## Zr2Co3Al (R-3m), element: H
r2SCAN meta-GGA results
average binding energy Eb of H inserted into the lattice voids: 0.37 eV
volumetric strain ΔV/V0 due to filling with H: 16.0 %
number of H atoms inserted per formula unit: 6
ΔE vs. competing phases (H-filled host): 110 meV per atom
average volume change per H atom added: 2.4 Å³

## Al1 Ce1 Co4 (Cmmm, #65), element: H
r2SCAN meta-GGA results
average binding energy Eb of H inserted into the lattice voids: 0.32 eV
volumetric strain ΔV/V0 due to filling with H: 1.8 %
number of H atoms inserted per formula unit: 2
ΔE vs. competing phases (H-filled host): 181 meV per atom
average volume change per H atom added: 0.8 Å³